DFT results

At the DFT (PBEsol) level, Ag2MgBa3 (P4/mmm) (remark: without LO-TO splitting) shows an ω_max(Γ) of 147 cm-1.
According to AM05, a neutral As-on-Sb antisite (site 3 of 5) in In7PAsSb5 (P1) (28-atom cell, from the pure elements) (remark: doubtful: it includes the strain energy of another functional's geometry) has an E_form of -0.23 eV.
At the r2SCAN meta-GGA level, a neutral Cu-on-S antisite (Cu_S) in HgCuSI (Pna21) (32-atom cell, from the pure elements) shows an E_form of 2.09 eV.
At the BEEF-vdW level, a neutral Mo vacancy in MoNi6Al (P4/mmm) (32-atom cell) shows a DOS near EF (about ±0.4 eV) of 0.784 states/eV per atom.
At the DFT (PBEsol) level, a neutral Zn self-interstitial (Zn_i) in Zn8Ag4La (C2/m) (26-atom cell, from the pure elements) shows an E_form of -0.65 eV.
According to DFT (PBEsol), a (110) film of Ca2Sn2AsP (about 12 Å thick) has a lattice constant a of 5.903 angstrom, a cell parameter along the b axis of 8.823 angstrom, a mean distance to the closest neighbouring atom of 2.624 angstrom and a height difference Δz between the highest and lowest atoms of 9.147 angstrom.
According to DFT (PBEsol), a neutral Na vacancy defect (Vac_Na) (site 1 of 2) in SnSrNa2I6 (R3) (40-atom cell, from the pure elements) has an E_form of 3.14 eV.
At the MACE-MPA-0 (machine-learned potential) level, CuPd3Mg4 (C2/m) shows a cell volume per atom of 16.0 Å^3/atom.
At the SOGGA level, the (100) surface of Mn2AlSi (I4/mmm) (7.5 Å film) (remark: doubtful: it includes the strain energy of another functional's geometry) shows a surface formation energy of 2.22 J/m2.
At the BLYP level, Zr3O (P6322) shows a calculated band gap of 0.00 eV.
According to MACE-MPA-0 (machine-learned potential), Zr2Hf2MgN5 (Cm) has a cell volume per atom of 11.6 Å^3/atom.
According to r2SCAN meta-GGA, an Au dopant on a Hg site (Au_Hg) in Hg2Ba (Imma) (1 in 16) has a DOS near EF (about ±0.4 eV) of 0.700 states/eV per atom.
At the PET-OMat-S (machine-learned potential) level, a neutral In vacancy defect (Vac_In) (site 5 of 7) in In7N2PAs4 (Imm2) (28-atom cell, from the pure elements) shows an E_form of 3.10 eV.
According to HSE06 hybrid DFT, the (11-20) surface of HfPo (P63/mmc) (7.4 Å film) has a DOS near EF (about ±0.4 eV) of 0.388 states/eV per atom.
According to r2SCAN meta-GGA, Ta substituting for Ti in Ti2MoBi (P4/mmm) (1 in 16) has a DOS near EF (about ±0.4 eV) of 0.662 states/eV per atom.
At the r2SCAN meta-GGA level, the (110) Ir2HfSc surface (P4/mmm) (8.8 Å film) (remark: doubtful) shows a DOS near EF (about ±0.2 eV) of 0.589 states/eV per atom.
At the HSE06 hybrid DFT level, a Mo dopant on a Nb site (Mo_Nb) (next to 2 As and 4 P) in NbTaAsP (P1) (1 in 12) (remark: doubtful: it includes the strain energy of another functional's geometry) shows a substitutional energy of 1.08 eV.
At the DFT (PBEsol) level, a thin (001)-oriented layer of TiPSe (about 12 Å thick (on the ordered crystal's own axes), with S for the outermost Se) shows a mean distance to the closest neighbouring atom of 2.476 angstrom, a height difference Δz between the highest and lowest atoms of 10.50 angstrom and a nearest-neighbor distance between a substituted site and the rest of the film of 2.551 angstrom.
At the DFT (PBEsol) level, ScGeO (P4/nmm) shows a DOS near EF (about ±0.4 eV) of 0.194 states/eV per atom.
According to r2SCAN meta-GGA, GaAl3Ag4Te8 (Cm) has a mean Al–neighbor distance (4 nearest neighbors) of 2.667 angstrom and a mean Ga–neighbor distance (4 nearest neighbors) of 2.686 angstrom.
At the HSE06 hybrid DFT level, the (001) Bi2SnBa surface (Cmcm) (9.0 Å film) shows a calculated band gap of 0.00 eV.
According to r2SCAN+rVV10, an atomically thin sheet of TcAg2Br6 (R-3) (2 layers) has an E_vac − EF of 6.05 eV.
According to r2SCAN+rVV10, a neutral Co vacancy defect (Vac_Co) in CoZrLiGe (F-43m) (32-atom cell) has a M_tot per cell of 1 μB and a maximum local spin moment of 0.248 μB.
At the BEEF-vdW level, In9Al3P2Sb10 (Cm) (remark: doubtful: it includes the strain energy of another functional's geometry) shows a ΔEf of -0.11 eV per atom.
At the DFT (PBEsol) level, a neutral Ni self-interstitial (Ni_i) in NiSe2V2O10 (P-1) (30-atom cell) shows a M_tot per cell of 4 μB and a maximum local spin moment of 1.371 μB.
According to HSE06 hybrid DFT, Ba2SrMnS6 (Fm-3m) has a maximum local spin moment of 3.051 μB.
According to HSEsol, a neutral S self-interstitial (S_i) in Ni5CoS8 (I-4m2) (28-atom cell) has a DOS near EF (about ±0.4 eV) of 0.358 states/eV per atom.
According to r2SCAN meta-GGA, PdNi5Co8Fe2 (Cm) has a mean Pd–neighbor distance (12 nearest neighbors) of 2.532 angstrom and a mean Ni–neighbor distance (12 nearest neighbors) of 2.508 angstrom.
According to DFT (PBEsol), a neutral Cu vacancy defect (Vac_Cu) (next to 8 Au, 2 Cu and 2 Ni) in Cu3Au4Ni (Pmmm) (32-atom cell) has a DOS near EF (about ±0.4 eV) of 0.530 states/eV per atom.
According to HSE06 hybrid DFT, the (101) Pt2Rh4Sc2B surface (I4/mmm) (9.2 Å film) has a calculated band gap of 0.00 eV.
At the vdW-DF-C09 level, Zn4Mg4Ba3 (I-42m) shows a DOS near EF (about ±0.4 eV) of 0.797 states/eV per atom.
At the vdW-DF-cx level, an atomically thin sheet of ReMo3TaS10 (Cm) (1 layer) shows a CBM depth below vacuum of 4.73 eV.